Simulation summary

We ran DFT (PBEsol) on SrTiN₂O₈ (C2/c) (-2.4% isotropic strain within the (100) plane) and found that its volume is 11.1 Å³/atom.